Computed values

Task: estimate the HSE06 result for Ti3O3N2 (space group No. 71).
Answer: average volume per atom 12.0 Å3/atom

Q: What does r²SCAN give for the (201) surface plane of In3TaO7 (space group No. 20) (remark: perhaps lowered by a distortion)?
A: The E_surf is 0.93 J m⁻².

Task: estimate the r²SCAN result for the (111) surface plane of Sn12Ge4Si (space group No. 227).
Answer: E_surf 0.53 J m⁻²

Task: estimate the r²SCAN result for Ni13Si3 (space group No. 229).
Answer: average volume per atom 10.4 Å3/atom

Q: What does r²SCAN give for the (111) surface of Si7O4N2 (space group P21)?
A: The E_surf is 1.75 J m⁻².

Q: What does r²SCAN give for RhPtAs (space group No. 189)?
A: The net magnetic moment μ is 0.00 Bohr magnetons per atom.

Task: estimate the r²SCAN result for orthorhombic copper germanate.
Answer: net magnetic moment μ 0.00 Bohr magnetons per atom

Task: estimate the r²SCAN+U result for CuSc2Ti5O14 (space group No. 2).
Answer: mass per unit volume 3.96 g/cc and decomposition energy (negative if stable) 44 meV/atom

Task: estimate the r²SCAN result for Co3ZnSn2 (space group No. 187).
Answer: mass per unit volume 8.15 g/cc, energy of cohesion 3.65 eV/atom and D(EF) 0.43 per eV per atom

Task: estimate the r²SCAN result for the (221) surface plane of TlCuMg24Cd6S32 (space group No. 215) (remark: may be polar).
Answer: E_surf 0.82 J m⁻²

Q: What does HSE06 give for Lu2Co2O7 (space group Fd-3m)?
A: The theoretical VBM–CBM gap is 2.18 eV.

Q: What does r²SCAN+U give for V7SiO20 (space group P-1) (remark: the magnetic order is undecided)?
A: The maximum local magnetic moment is 0.38 Bohr magnetons, the μ0M is 0.03 T and the energy of the lowest non-ferromagnetic order relative to the ferromagnetic state is 0.0 meV per magnetic atom.